At the r2SCAN level, a Mg-on-Zn substitution (MgZn) in inverse spinel zinc orthostannate (P4_122) (Wyckoff 4a site, 6-fold coordinated by O, mean neighbour distance 2.13 Å) shows a Bader charge of the Mg atom (defect charge 0) of 1.75 e. According to r2SCAN+rVV10, a top Mg atom (originally bonded to 5 F) carrying 1 CH3CN on MgF2(110) (1.58 nm² slab cell) has a Bader charge of the Mg atom of 1.79 e, a total Bader charge of the ligands of 0.03 e, an outward displacement of the Mg atom of 0.14 Å, a length of the Mg atom's shortest bond to the surface of 1.98 Å and a number of the Mg atom's remaining bonds to the surface of 5.